We ran transition-state theory on r²SCAN on r²SCAN+rVV10 geometries on one triplet O2 molecule in TiSi2O6 in non-crystalline form (remark: not checked against measurements; a learned potential made the glass; the search can miss sites where the gas takes an electron or reacts; uncertain by an order of magnitude or more; a real film may be far more permeable) and found that its lg P at 25 °C (permeability P in mol/(m·s·Pa), dilute permeant, median over 5 cells) is -32.4, its lg P at 200 °C (permeability P in mol/(m·s·Pa), dilute permeant, median over 5 cells) is -26.2, its lg P at 400 °C (permeability P in mol/(m·s·Pa), dilute permeant, median over 5 cells) is -22.9 and its lg P at 900 °C (permeability P in mol/(m·s·Pa), dilute permeant, median over 5 cells) is -19.5.